DFT results

formula & system & functional & remark & result \\
\hline
cleavage of the Si–Si bond in the Si cluster model SiH2(OH)-SiH2F by aqueous OH⁻ & 3 added explicit waters, c(etchant) = 1 mol/L, along the associative path & ωB97M-V/C-PCM//B3LYP-D4 & this method missed its lab check & Gibbs energy barrier at 25 °C (largest rise from the reactants or any minimum reached first) 40.3 kJ/mol; log10 of the Eyring rate per bond in s⁻¹ (25 °C, 1 mol/L of etchant) 5.7 \\
the aqueous cleavage of the In-As bond of InCl2(H2O)-AsH2 (a cluster model of InAs) by HBr & 3 further explicit waters, etchant at 1 mol/L, its parts already together, a path on which the metal first binds the new group & ωB97M-V/SMD//B3LYP-D4 & this method missed its lab check; the metal has fewer neighbors than in many solids, so may react far more easily than its film; the metal may hold too few waters; ωB97M-V's barriers on metals are below measured ones & Gibbs energy barrier at 25 °C (largest rise from the reactants or any minimum reached first) 50.8 kJ/mol; log10 of the Eyring rate per bond in s⁻¹ (25 °C, 1 mol/L of preassociated etchant) 3.9 \\
the aqueous cleavage of the Si-N bond of Si(OH)2F-NHSiH3 (a cluster model of silicon nitride) by water (helped by H3PO4) & 3 further explicit waters, etchant at 1 mol/L, an alternative to the lowest path found, associative path & ωB97M-V/C-PCM//B3LYP-D4 & this method missed its lab check; ωB97M-V's Si-N barriers are far below those from measured etch rates & Gibbs energy barrier at 25 °C (largest rise from the reactants or any minimum reached first) 57.6 kJ/mol \\
the aqueous cleavage of the Si-Cl bond of Si(OH)3-Cl by water (helped by HF) & 3 further explicit waters, etchant at 1 mol/L, direct path with no adduct & DLPNO-CCSD(T)/CBS//B3LYP-D4 plus ωB97M-V/SMD solvation & this method missed its lab check & Gibbs energy barrier at 25 °C (largest rise from the reactants or any minimum reached first) 58.1 kJ/mol; log10 of the Eyring rate per bond in s⁻¹ (25 °C, 1 mol/L of etchant) 2.6 \\